formula; symmetry; case; method; result
MgVO₂; P4/mmm; temperature: 300; Boltzmann equation in r²SCAN+U; "mean phonon Γ/ω at 300 K (r2SCAN+U BTE) 0.81 %; off-diagonal share of the phonon thermal conductivity at 300 K in an r2SCAN+U BTE calculation 0.47 %"
Cu₂ZnO₃; I4̄m2; temperature: 300; Boltzmann equation in r²SCAN+U; "mean phonon Γ/ω at 300 K (r2SCAN+U BTE) 1.08 %; off-diagonal share of the phonon thermal conductivity at 300 K in an r2SCAN+U BTE calculation 0.95 %"
WMo(BO₃)₂; R3̄; temperature: 300; Boltzmann equation in r²SCAN+U; "mean phonon Γ/ω at 300 K (r2SCAN+U BTE) 0.60 %; off-diagonal share of the phonon thermal conductivity at 300 K in an r2SCAN+U BTE calculation 1.00 %"
RbCu₃O₂; P3̄m1; temperature: 300; Boltzmann equation in r²SCAN+U; mean phonon Γ/ω at 300 K (r2SCAN+U BTE) 8.30 %